TaLaO4 (P2/c, No. 13), uniaxial strain ∥ [001]: +1%, transverse dimensions constant; WC; orientationally averaged effective hole mass (harmonic average) 1.874 mₑ; strain-induced change in total energy 1.089 meV per atom; σ_uniaxial (tensile > 0) 2.528 GPa
cubic BaCl2 (Fm-3m); GLLB-SC; orientationally averaged effective hole mass (harmonic average) 1.328 mₑ